Calculated properties

We ran r2SCAN+rVV10 on Tl5CmS4 (space group C2/m) and found that its Cm-site μ_spin magnitude (incl. SO coupling) is 6.51 Bohr magnetons. We ran r2SCAN on Sn6Nb6La (space group Immm) and found that its unscreened plasma energy of the conduction electrons is 2.32 eV, its smallest principal value of unscreened ħω_p is 2.07 eV, its lowest bulk plasmon energy is 16.46 eV, its solar absorptance of an opaque sample is 45 %, its T_vis of a 10 nm film is 27 % and its width of the hyperbolic region is 0.00 eV.